{"formula": "β-ZrF4 (100) surface", "case": "ligand transfer F* + CH3OH → OCH3* + HF, which hands OCH3 to a top Zr atom (originally bonded to 6 F), simulation cell with a 1.54 nm² cross-section parallel to the surface", "xc": "r2SCAN+rVV10", "remark": "the saddle may be that of another motion", "O-Zr distance at the transition state (a bond that the reaction forms) [Å]": 1.88, "H-F distance at the transition state (a bond that the reaction forms) [Å]": 0.94, "H-O distance at the transition state (a bond that the reaction breaks) [Å]": 2.91, "F-Zr distance at the transition state (a bond that the reaction breaks) [Å]": 2.52, "lower bound on the transition state's imaginary frequency [cm-1]": 87}